At the MS-PBEl level, a (110) slab of Mo1 Si2 W1 (P4mm) (slab thickness = 6.7 Å) (remark: doubtful) shows a density of states within about 0.2 eV of the Fermi energy of 0.545 states/eV per atom.
At the DFT-PBEsol level, a (010) slab of Ag2 Au1 Pt1 (C2/m) (slab thickness = 5.6 Å) shows a density of states within about 0.2 eV of the Fermi energy of 0.357 states/eV per atom.
At the r²SCAN+D3(BJ) level, a 2D sheet of Cl6 Cu2 Mo1 (R-3) (number of layers: 2) shows a density of states within about 0.2 eV of the Fermi energy of 0.520 states/eV per atom, a DOS spin polarization near EF of 99.94 % and a max. atomic spin moment ms of 2.053 μ_B.
At the HISS level, the (001) surface of Ta4Pd (Fmmm) (11.1 Å film) shows a density of states within about 0.2 eV of the Fermi energy of 0.812 states/eV per atom.